HSE06 predicts that tetragonal NaInSn$_{2}$P$_{4}$ in I-4 has a calculated bandgap energy of 1.2 eV.
r2SCAN gives cubic K$_{2}$TaAsO$_{6}$ in Fm-3m a calculated bandgap energy of 2.7 eV.
GW (G0W0@r2SCAN) predicts that rhombohedral CsKSb in R-3m (start: r²SCAN) has a calculated bandgap energy of 1.2 eV.
HSE06 gives cubic LiTl$_{2}$CrF$_{6}$ in Fm-3m a calculated bandgap energy of 4.5 eV.
HSE06 predicts that rhombohedral AuScTe$_{2}$ in R3m has a calculated bandgap energy of 0.5 eV.
r2SCANh gives rhombohedral AlRe$_{3}$O$_{12}$ in R3 a calculated bandgap energy of 5.3 eV.
HSEsol predicts that orthorhombic CdZnP$_{4}$ in C222$_{1}$ has a calculated bandgap energy of 0.2 eV.
r2SCAN+rVV10 gives triclinic Cs$_{4}$Te$_{2}$Se$_{3}$S in P1 a calculated bandgap energy of 1.2 eV.
HSE06 predicts that rhombohedral Hf$_{3}$Ni$_{3}$Bi$_{3}$Sb in R3c has a calculated bandgap energy of 0.8 eV.
HSE06+D3 predicts that orthorhombic BaSe$_{2}$ in Cmce has a calculated bandgap energy of 2.3 eV.
r2SCANh gives orthorhombic CsGaHf$_{2}$O$_{6}$ in Cmcm a calculated bandgap energy of 5.3 eV.
HSE06 gives cubic MgAgP in P-43m a calculated bandgap energy of 0.3 eV.